Simulation summary

Within DFT (r2SCAN), CdTiN2 (space group Pna21) is found to have a formation energy per atom of -0.87 eV/atom.

Mo3O11Tc (space group Cm, #8) was studied in r2SCAN+U, where its formation energy per atom equals -1.85 eV/atom.

Within r2SCAN+U, CuMgO2 (space group P4/mmm, #123) is found to have a formation energy per atom of -1.60 eV/atom.

Within DFT (r2SCAN), Cs2F5KMoO (space group I4mm, #107) is found to have a formation energy per atom of -2.82 eV/atom.

Within r2SCAN+rVV10, AuP2 (space group C2/c, #15) is found to have a formation energy per atom of -0.07 eV/atom.

CoFe3O10V2 (space group P1, #1) was studied in r2SCAN+U, where its formation energy per atom equals -1.88 eV/atom.

GeIrLi2O6 (space group Pnn2, #34) was studied in DFT (r2SCAN), where its formation energy per atom equals -1.52 eV/atom.

Zr(CO3)2 (space group Fdd2) was studied in r2SCAN+rVV10, where its formation energy per atom equals -2.19 eV/atom.

Within DFT (r2SCAN), GeHfNa2O5 (space group Pna2_1, #33) (no spin) is found to have a formation energy per atom of -2.52 eV/atom.

La2N3Sc (space group P-3m1, #164) was studied in DFT (r2SCAN), where its formation energy per atom equals -1.57 eV/atom.

Within DFT (r2SCAN), C3Nb4Si MAX phase is found to have a formation energy per atom of -0.61 eV/atom.

AsInMnO5 (space group P-1, #2) was studied in r2SCAN+U+rVV10, where its formation energy per atom equals -1.80 eV/atom.